DFT-HSE06 gives Ca2LaFe3O8 (#26) a theoretical band gap of 3.47 eV. DFT-r2SCAN gives Ba2FeIr3O12 (#166) an electronic density of states at the Fermi level N(EF) of 0.23 per eV per atom.